DFT results

O vacancy with added H near the amorphous Al2O3/amorphous SiO2 interface, 0.6 Å from interface 1 on the amorphous Al2O3 side; HISS (remark: one site in one model; the glass itself may hold the carrier; includes a wider rearrangement of the stack; the same calculation in HSE06 missed its lab check); (+1/-1) charge transition level above the VBM of amorphous Al2O3: 5.56 eV
an As dangling bond (backed by two Ga) near the interface of Al2O3 on As-terminated GaAs(001), 0.7 Å into the GaAs from interface 1, the upper As-terminated (001) face of GaAs against Al2O3; HSE06 (remark: one site in one model; a metastable level; this method failed its lab check on Si and SiC); (0/-1) charge transition level above the VBM of amorphous Al2O3: 4.65 eV; depth of the (0/-1) defect level below the conduction band edge of amorphous Al2O3: 0.79 eV
an O vacancy near the interface of amorphous Al2O3 on amorphous In3GaZn2O8, 4.2 Å into the amorphous Al2O3 from interface 1, at a site bonded to 3 Al; HSE06 (remark: one site in one model; one charge is only metastable; not converged with the cell's size; a lower structure may be missing; this method missed its lab check); (+2/0) charge transition level above the VBM of amorphous Al2O3: 3.87 eV; depth of the (+2/0) defect level below the conduction band edge of amorphous Al2O3: 1.57 eV
V_O defect in the interface region of a-Al2O3 on a-InGa3Zn2O8, 5.2 Å from interface 1 in a-Al2O3, coordinated by 4 Al; HSE06 (remark: one site in one model; one charge is only metastable; a lower structure may be missing; this method missed its lab check); (+2/0) charge transition level above the VBM of amorphous Al2O3: 3.29 eV; depth of the (+2/0) defect level below the conduction band edge of amorphous Al2O3: 2.15 eV
V_O defect in the interface region of a-Al2O3 on a-InGaZn4O7, 3.0 Å from interface 2 in a-Al2O3, coordinated by 3 Al; HSE06 (remark: one site in one model; one charge is only metastable; includes a wider rearrangement of the stack; not converged with the cell's size; a lower structure may be missing; this method missed its lab check); (+2/0) charge transition level above the VBM of amorphous Al2O3: 3.15 eV; depth of the (+2/0) defect level below the conduction band edge of amorphous Al2O3: 2.29 eV
V_O defect in the interface region of a-Al2O3 on a-InGaZnO4, layer: amorphous InGaZnO4, distance from interface 1: 0.2 Å, bonded atoms: 1 Al + 1 Ga + 1 Zn; HSE06 (remark: one site in one model; one charge is only metastable; the glass itself may hold the carrier; a lower structure may be missing; this method missed its lab check); (+2/0) charge transition level above the VBM of amorphous Al2O3: 2.32 eV; depth of the (+2/0) defect level below the conduction band edge of amorphous Al2O3: 3.12 eV
Al2O3/GaN(0001) interface with a nearby nitrogen vacancy, GaN side of interface 2, the N-face (000-1) of GaN facing Al2O3, 3.5 Å in, 4 Ga neighbours; HSE06 (remark: one site in one model; a metastable level; this method missed its lab check); (+1/0) charge transition level above the VBM of amorphous Al2O3: 4.56 eV; depth of the (+1/0) defect level below the conduction band edge of amorphous Al2O3: 0.87 eV; defect transition level (0/-1) above E_V of GaN: 3.07 eV; E_CBM(GaN) − ε(0/-1): 0.14 eV; (0/-1) charge transition level above the VBM of amorphous Al2O3: 4.54 eV; depth of the (0/-1) defect level below the conduction band edge of amorphous Al2O3: 0.90 eV